Simulation summary

PBEsol ΔSCF on r2SCAN+rVV10 geometries gives a surface Ga atom (bonded to 3 N, and to O of the adsorbate; level with the adsorbate-free surface's top heavy atom; one of 2 alike) beside reacted RuO4 (split into O3Ru (on Ga and N) and O (on Ga)) on bare GaN(10-10) (coverage 1.01 per nm²) (remark: its lab check passed, but had no case like this; other products may be lower) a Ga 2p3/2 BE shift from the substrate signal of 0.20 eV.